First-principles data

amorphous In-Ga-Zn oxide (In:Ga:Zn = 1:3:2), O atom (neighbours Ga at 1.86 Å (which has 3 O), Ga at 1.88 Å (4 O), Zn at 1.96 Å (4 O); 2.74 Å from the defect) at an O vacancy with one H 3.6 Å away (charge 0; as H on metal; the missing O was bonded to 1 Ga and 3 Zn; the metals nearest to the vacant site are Zn at 1.4 Å, Ga at 1.8 Å, Ga at 3.2 Å, Zn at 3.4 Å and Ga at 3.6 Å)
functional: HSE06 on r2SCAN geometries
remark: not checked against measurements; a learned potential made the glass; this form is never the stable one in HSE06
oxygen-17 isotropic hyperfine coupling (HFC): -54.1 MHz
smallest-magnitude principal value of the ¹⁷O hyperfine tensor: -43.6 MHz
¹⁷O hyperfine coupling Ayy (intermediate-magnitude principal value): -44.0 MHz
largest-magnitude ¹⁷O A-tensor principal component: -74.6 MHz

non-crystalline In–Ga–Zn oxide with [In]:[Ga]:[Zn] = 10:1:1, O atom (neighbours Ga at 2.03 Å (which has 5 O), In at 2.07 Å (4 O), In at 2.10 Å (5 O), In at 2.29 Å (6 O); 3.58 Å from the defect) at an O vacancy holding one H (charge 0; as H on metal; the missing O was bonded to 4 In; nearest metals In at 1.9 Å, In at 2.0 Å, In at 2.5 Å, In at 2.9 Å and In at 4.1 Å)
functional: r2SCAN meta-GGA
remark: not checked against measurements; a learned potential made the glass; it may ionize in a larger cell; this form is never the stable one in HSE06
oxygen-17 isotropic hyperfine coupling (HFC): -36.5 MHz
smallest-magnitude principal value of the ¹⁷O hyperfine tensor: -28.1 MHz
¹⁷O hyperfine coupling Ayy (intermediate-magnitude principal value): -28.4 MHz
largest-magnitude ¹⁷O A-tensor principal component: -53.0 MHz